{"formula": "InGeWO₆", "sg": "P4₂nm", "xc": "r²SCAN+U and HSE06", "remark": "signs depend on the cell's orientation", "piezoelectric strain constant d15 [pC/N]": 4.4, "piezoelectric strain constant d31 [pC/N]": 0.5, "piezoelectric strain constant d33 [pC/N]": -1.3}